diamond-cubic Ge, substitutional Cu dopant, at the measured lattice, charge -1, spin 1, about C3v symmetry, nucleus: Ge with 1 Cu at 2.31 Å and 3 Ge at 2.45 Å, 2.31 Å from the atom with the most spin / DFT-HSE06 (remark: the ground state is unsure; probably depends on the cell's size; sensitive to the k-mesh; rough, as it's sensitive to the k-mesh; the isotropic part lacks core polarization) / isotropic ⁷³Ge hyperfine coupling a 5.61 MHz / axial ⁷³Ge hyperfine coupling b (A∥ = a + 2b) 0.02 MHz